Calculated properties

ωB97X-D3(BJ) predicts that the gas-phase abstraction SiH(N(CH3)2)3 + O → SiH(N(CH2)(CH3))(N(CH3)2)2 + OH has an entropy of activation along the spin-triplet route from free reactants at 298 K (1 bar standard state) of -105.9 J/(mol K) and a ΔZPVE from separated reactants to the transition state on the triplet PES of -2.2 kJ mol⁻¹. r²SCAN+rVV10 with HSE06 band edges gives vanadium (V, which isn't a vacancy) on Ga's site in GaAlSb2 [P-4m2] (an ordered alloy) (remark: spin-orbit coupling matters here, and is left out; less sure for a partly filled d or f shell; this method missed its lab check) a (-1/0) level relative to the valence band maximum of 0.97 eV and a (-1/0) level's depth below the conduction band minimum of 0.12 eV. r²SCAN molecular dynamics predicts that the F primary knock-on atom (PKA) in aluminum fluoride (AlF3) (α-AlF3 structure, bonded to 2 Al, 176-atom cell at 0 K, kicked along [-0.81 -0.19 1 0.1], 79° from pointing at a bonded neighbour, on a line that passes 0.8 Å from the F atom 3.3 Å ahead) has a largest single-atom E_kin excluding the struck atom, following a recoil of 32.6 eV of 11.6 eV and a largest single-atom E_kin excluding the struck atom, following a recoil of 35.7 eV of 12.8 eV. HSE06 on r²SCAN geometries predicts that an In atom (bonded to 5 O; to 6 O without the defect; 2.50 Å from the defect) at interstitial H (charge -1; as a hydroxyl; nearest metals In at 2.4 Å, In at 2.5 Å, In at 2.5 Å, In at 2.9 Å and Ga at 3.2 Å) in amorphous In-Ga oxide (In:Ga = 2:1) (remark: such values missed their lab check, which had only other elements; a learned potential made the glass; it may ionize in a larger cell; metals trap two of the electrons, and in HSE06 such forms are almost never as stable as charge +1; includes a lasting rearrangement of the glass; the sign means little, as η is near 1) has a ¹¹⁵In quadrupole coupling C_Q (eQV_zz/h) of 242 MHz. binary-encounter-Bethe (BEB) theory on G0W0 levels//ωB97X-D3(BJ) predicts that gaseous AlMe2(CH2tBu) (name: dimethyl(neopentyl)aluminium) (remark: not checked against measurements) has a total EI cross section (70 eV) of 24.9 Å², a total EI cross section (100 eV) of 23.8 Å², a total EI cross section (200 eV) of 18.4 Å², a total EI cross section (500 eV) of 10.6 Å² and a total EI cross section (1000 eV) of 6.35 Å². DD-RSH-CAM gives N_i in rhombohedral lanthanum aluminate [#167] (remark: the guest may have taken a host atom's site) a distance between N and its nearest neighbor Al in the -3 charge state of 1.89 angstrom. transition-state theory on RPBE with r²SCAN+rVV10's prefactor predicts that Y_1 on Au(111) (remark: the same calculation in r2SCAN+rVV10 missed its lab check on barriers; only a scale, as the barrier is under 3 kT) has a hop frequency per pathway in the easiest direction at 25 °C of 2.9e+11 s⁻¹, a hop frequency per pathway in the easiest direction at 100 °C of 4.6e+11 s⁻¹, a hop frequency per pathway in the easiest direction at 250 °C of 7.6e+11 s⁻¹ and a hop frequency per pathway in the easiest direction at 400 °C of 1e+12 s⁻¹. HSE06 predicts that Au_Al in Al4Sb3As [#215] (an ordered alloy) has a distance between Au and its nearest neighbor As in the -1 charge state of 2.52 angstrom and an Au off-site displacement, q = -1 of 0.13 angstrom. r2SCAN predicts that a Si dangling bond (backed by three C) near the interface of nitrided SiO2 on the polar faces of 4H-SiC (0.7 Å into the 4H-SiC from interface 1, the Si face, (0001), of 4H-SiC against nitrided SiO2, total charge +1, reaction: Si-H → bare Si + H on a nearby anion) (remark: one path at one site in one model; only H's modes are counted; the same calculation in HSE06 missed its lab check) has a change in forward barrier height due to zero-point energy, for hydrogen of -0.104 eV, a zero-point energy of the transition state minus that of the reactant state, with deuterium of -0.073 eV, a ΔE_ZPE,rev (H) of -0.189 eV, a zero-point energy correction to the reverse barrier for deuterium of -0.134 eV, a zero-point energy of the products minus that of the reactants, with hydrogen of 0.085 eV and a zero-point vibrational energy (ZPVE) correction to the energy of reaction, deuterium case of 0.060 eV. r2SCAN predicts that the 24 In atoms in amorphous In-Ga-Zn oxide (In:Ga:Zn = 2:3:1) (defect-free, quenched sample 5) (remark: not checked against measurements; a learned potential made the glass) has a SD over atoms of the In 1s chemical shift (initial state) of 0.22 eV, a lowest initial-state In 1s BE shift relative to the site average of -0.47 eV and a maximum initial-state In 1s binding-energy shift relative to the mean over these atoms of 0.49 eV. rev-vdW-DF2 predicts that the band of the Si-O stretch of OH bonded to Si (mixed with the motion of the slab's own bonds; the higher in wavenumber of 2 such; 2 modes per cell) at the reacting site after the step O-H* + SiMe3(NC4H8) → O-SiMe2(NC4H8)* + CH4 on α-cristobalite SiO2(101) with 4.9 single silanols per nm² (1.6 nm² cell) (remark: the product may have lower forms) has an average length of the stretching bonds of 1.631 angstrom. r2SCAN gives Mg on Nb's site in Nb4N3 [I4/mmm] (the lowest of the inequivalent sites) (remark: not checked against measurements) a heat of solution of magnesium (references: bulk Mg and bulk Nb) of 0.19 eV.